Calculated properties

Within r2SCAN with HSE06 band edges, magnesium substituting for lanthanum in monoclinic LaTa3O9 (lanthanum tantalum oxide) (space group No. 12) (remark: further charges may be stable) is found to have a (+/−) thermodynamic transition level above the valence band edge of 0.77 eV and a (+/−) thermodynamic transition level below the conduction band edge of 3.03 eV.

Within HSE06, an antimony antisite on the indium site in monoclinic InSbO4 (indium antimonate) (space group No. 14) (remark: further charges may be stable) is found to have a (2+/+) thermodynamic transition level above the valence band edge of 2.64 eV, a (2+/+) thermodynamic transition level below the conduction band edge of 0.10 eV, a (+/0) thermodynamic transition level above the valence band edge of 2.71 eV and a (+/0) thermodynamic transition level below the conduction band edge of 0.02 eV.

Al on Ge's site in Ge(SeO3)2 (space group Pa-3) was studied in HSE06 (remark: further charges may be stable), where its (+/−) thermodynamic transition level above the valence band edge equals 0.75 eV and its (+/−) thermodynamic transition level below the conduction band edge equals 4.34 eV.

An interstitial hydrogen atom in tetragonal BiAl2Se4 (bismuth aluminum selenide) (space group No. 126) was studied in HSE06, where its (+/−) thermodynamic transition level above the valence band edge equals 2.01 eV and its (+/−) thermodynamic transition level below the conduction band edge equals 1.01 eV.